Calculations on oxygen vacancy near the a-Al₂O₃/a-InGaZn₄O₇ interface (2.2 Å into the a-InGaZn₄O₇ from interface 1) with DFT-HSE06 (remark: one site in one model; a metastable level; the glass itself may hold the carrier; a lower structure may be missing; this method missed its lab check) yield a +2/+1 CTL referenced to the VBM of amorphous InGaZn₄O₇ of 2.22 eV.
With DFT-r2SCAN, we obtain for oxygen vacancy near the a-HfO₂/a-InGaZn₄O₇ interface (layer: amorphous HfO₂, distance from interface 1: 1.0 Å, bonded atoms: 2 Hf + 1 Zn) (remark: one site in one model; one charge is only metastable; the defect moves or rebonds away from this site; not converged with the cell's size; a lower structure may be missing; the same calculation in HSE06 missed its lab check) a +2/0 CTL referenced to the VBM of amorphous InGaZn₄O₇ of 2.99 eV.